First-principles data

| formula | symmetry | system | functional | remark | result |
|---|---|---|---|---|---|
| Cd2ZnSe3 | Imm2 | - | PET-OMAD-S (machine-learned potential) | - | heat of formation -0.60 eV per atom |
| LaAgZn2 (110) | Fm-3m | 9.7 Å thick film | HSE | - | calculated energy band gap 0.00 eV |
| CdO | - | (110) film, about 11 Å thick, with Hg for the outermost Cd | r²SCAN | - | work function Φ 5.28 eV |
| PdSnSe2 (11-20) | R-3m | 7.9 Å thick film | r²SCAN | - | surface energy γ 0.44 J/m² |
| Sn3Ge2 | F222 | Si incorporated on the Sn sublattice (SiSn) (site 2 of 3), on 1 of 18 sublattice sites | DFT-LDA | - | DOS within ~0.4 eV of EF 0.099 states/eV per atom |
| LiO (001) | Pnma | 6.2 Å thick film | HISS | doubtful: it includes the strain energy of another functional's geometry | surface energy γ 0.93 J/m² |
| Pd3S | Cmcm | (100) surface, 3.7 Å film | v2-sregTM | - | DOS within ~0.2 eV of EF 1.000 states/eV per atom |
| FeCoAl2 | - | slab model of the (110) surface, thickness ~8 Å, Pt replacing the outermost Co atoms | GGA-PBEsol | - | work function Φ 4.91 eV |
| RuRhCoAl (11-20) | P3m1 | 4.1 Å thick film | r2SCAN+rVV10 | - | surface energy γ 2.62 J/m² |
| Cs2Li2SeS | P-1 | - | r²SCAN | - | mean atomic volume 37.2 Å³ per atom |
| YWN3 (100) | Ama2 | 5.6 Å thick film | r2SCAN+SOC | - | EA 2.49 eV |
| YCu7O12 | Im-3 | neutral O vacancy (VO), periodic cell with 40 atoms | SOGGA11 | - | DOS within ~0.4 eV of EF 0.463 states/eV per atom |